| Compound | Space group | System | Theory | Result |
|---|---|---|---|---|
| Mg3Au | P63/mmc | (0001) surface, 4.3 Å film | DFT-PBE | surface energy σ 0.8 J/m2 |
| PbFCl-type CaHBr | - | two-dimensional crystal, 1L | PBE+D3 | IP 6.9 eV |
| CdZnTeSe | R3m | - | Stillinger-Weber (force field) | V/N 28 A^3/atom |
| Be-Re-Ga compound Be4ReGa | F-43m | - | DFT-PBEsol | unit-cell parameter a 6.193 Å |